Task: estimate the RPA+ on r2SCAN's orbitals result for Ag hopping between interstitial positions in magnesium monoxide (MgO) (charge state +1) (remark: this method missed its lab check).
Answer: migration barrier (in all three dimensions) 0.12 eV

Q: What does r²SCAN give for Li hopping between interstitial positions in aluminium arsenide (AlAs) (charge state +1)?
A: The migration barrier (in all three dimensions) is 0.69 eV.

Q: What does HSE give for P hopping between interstitial positions in monoclinic hafnium(IV) oxide in P21/c, No. 14 (charge state -1)?
A: The migration barrier (within the (1 0 0) plane) is 1.58 eV.

Q: What does CCSD(T) embedded in RPA+ give for Ge migration by the interstitial mechanism in SiC (3C, charge 0) (remark: HSE06's gap at that k-point is only 0.44 eV in one structure, and the RPA is unsure at small gaps; HSE06's own value at that k-point differs by 0.55 eV from that with the cell's usual sampling, so the defect's levels disperse or its state differs; The program warned of gap_may_close; The region's orbitals weren't clearly set apart from the rest in both structures, so the two regions may not be alike; this method missed its lab check)?
A: The migration barrier (in all three dimensions) is 1.73 eV.

Task: estimate the CCSD(T) embedded in RPA+ result for Cl hopping between interstitial positions in zinc telluride (ZnTe) (charge state -1) (remark: this method missed its lab check).
Answer: migration barrier (in all three dimensions) 1.04 eV

Q: What does HSE give for Se migration by the vacancy mechanism in C in Fd-3m (diamond-cubic, on C's site, paired with a vacancy of C, charge 0) (remark: r2SCAN's barrier changed by +0.40 eV from the smaller supercell to the larger, so it may not be converged in the cell's size; The program warned of excitonic_instability at the lowest form or on the highest hop, so an electronic state may not be the lowest; At the highest saddle the closed shell isn't the lowest electronic state)?
A: The migration barrier (in all three dimensions) is 9.12 eV.

Task: estimate the HSE06 on a learned potential's paths result for Ca vacancy migration in olivine-type dicalcium germanate (ion charge: 2, path: the easiest).
Answer: migration barrier 1.03 eV

Task: estimate the r2SCAN on a learned potential's paths result for Cu hopping between interstitial positions in cubic tricopper nitride (ion charge: 1, path: the easiest).
Answer: migration barrier 1.00 eV